compound & symmetry & theory & net magnetization [μ_B/atom] \\
\hline
mercuric amidochloride (Hg(NH2)Cl) & #51 & r2SCAN+rVV10 & 0.00 \\